DFT results

1. YCu2Zn2 [I4/mmm]: r2SCAN reflectance (450 nm) 44 %, reflectance (550 nm) 74 %, reflectance (633 nm) 80 %, reflectance (650 nm) 81 %
2. V$_6$MoAl [Pm-3]: r2SCAN reflectance (450 nm) 58 %, reflectance (550 nm) 61 %, reflectance (633 nm) 66 %, reflectance (650 nm) 67 %